First-principles data

* bare (-111) surface of monoclinic HfO2, reaction H2O → OH* + H* (dissociative adsorption), A_cell = 1.31 nm²: r2SCAN+rVV10 (remark: charges from the smooth valence density) total Bader charge of the atoms that came from the gas (at the transition state) -0.02 e, total Bader charge of the atoms that came from the gas (with the products adsorbed) 0.00 e
* fluorinated monoclinic ZrO2(001), with 7.5 bridging F per nm², etch step HBr(g) → Br (on 1 Zr) + H (on 1 O) (HBr splitting its H-Br bond, starting over Zr and O), A_cell = 1.07 nm²: r2SCAN+rVV10 (remark: charges from the smooth valence density) total Bader charge of the atoms that came from the gas (with the products adsorbed) 0.05 e
* bare wz-ZnO(10-10) slab, etch step *ZnF + HF(g) → *ZnF-F + H (on 1 O), where F is shared with Zn (HF splitting its H-F bond; once the site has reacted with 1 HF), A_cell = 1.34 nm²: r2SCAN+rVV10 (remark: charges from the smooth valence density) total Bader charge of the atoms that came from the gas (at the transition state) -0.09 e, total Bader charge of the atoms that came from the gas (with the products adsorbed) -0.10 e